## In3As2Sb (I-4m2)
MACE-MPA-0 (machine-learned potential) results
volume: 32 Å³ per atom

## Mo2ReS3Se3, sheet, +2% biaxial strain in its plane
MACE-MPA-0 (machine-learned potential) results
energy relative to the unstrained cell: 13.03 meV/atom
mean in-plane stress, positive in tension: 3.200 N/m